DFT results

- GdGa₃O₆ [R3, no. 146], uniaxially strained by +2.4% along [0001]: PBEsol (remark: without LO-TO splitting) highest optical phonon frequency at Γ 654 cm⁻¹